r²SCAN+U gives Sr4Fe6O13 (strontium iron oxide) in Iba2, #45 a shear modulus of 57.9 GPa, a Young's modulus of 151 GPa, a Poisson ratio of 0.30, a density of 5.09 g/cm³, a hydrostatic bulk modulus of 123 GPa and a universal anisotropy index of 0.73.

r2SCAN gives DyFe2Ge2 in I4/mmm a shear modulus of 57.9 GPa, a Young's modulus of 149 GPa, a Poisson ratio of 0.28, a density of 8.39 g/cm³, a hydrostatic bulk modulus of 115 GPa and a universal anisotropy index of 0.34.

r2SCAN predicts that KCdAsO4 in R-3 has a shear modulus of 22.1 GPa, a Young's modulus of 58.9 GPa, a Poisson ratio of 0.33, a density of 4.04 g/cm³, a hydrostatic bulk modulus of 59.4 GPa and a universal anisotropy index of 0.62.

r²SCAN+rVV10 predicts that C20H12Ag2O4 in C2/c, #15 has a shear modulus of 10.0 GPa, a Young's modulus of 25.4 GPa, a Poisson ratio of 0.27, a density of 2.27 g/cm³, a hydrostatic bulk modulus of 10.7 GPa and a universal anisotropy index of 11.